DFT results

Q: What does r2SCAN0 give for the cesium dysprosium cadmium selenide CsDyCdSe₃ (Cmcm)?
A: The energy of formation is -1.71 eV per atom.

Q: What does PBE+D3 give for PbCrO4 (P21/c) (remark: D3 may have made this false)?
A: The energy of formation is -1.72 eV per atom.
As measured, it has a formation enthalpy of -930.9 kJ/mol (298.15 K).

Task: estimate the PBE+D3 result for Rb5Li6B11O22 (C2).
Answer: energy of formation -2.38 eV per atom

Q: What does PBE0 give for monoclinic sodium antimony disulfide?
A: The energy of formation is -0.75 eV per atom.